Simulation summary

At the r2SCAN meta-GGA level, CeNiPd4As3 (Cmcm) shows a mean atomic volume of 17.4 Å³ per atom.
At the r2SCAN meta-GGA level, CuPO4 (C2/c) shows a mean atomic volume of 12.4 Å³ per atom.
According to r2SCAN+rVV10, CsNa2Bi (Fm-3m) has a mean atomic volume of 33.6 Å³ per atom.
At the r2SCAN+rVV10 level, tetragonal CsTl4BrF4 (P4mm, no. 99) shows a mean atomic volume of 23.9 Å³ per atom.
According to r2SCAN+rVV10, orthorhombic Sr2CaSnSe4 (Cmmm, no. 65) has a mean atomic volume of 28.6 Å³ per atom.
At the HSEsol level, tetragonal K2SeBr2Cl4 (I4/m, no. 87) shows a mean atomic volume of 28.1 Å³ per atom.
According to r2SCAN meta-GGA, orthorhombic CeTl (Cmcm, no. 63) has a mean atomic volume of 29.7 Å³ per atom.
At the r2SCAN meta-GGA level, monoclinic Rb2O3(ClO4) (P21/m, no. 11) shows a mean atomic volume of 18.4 Å³ per atom.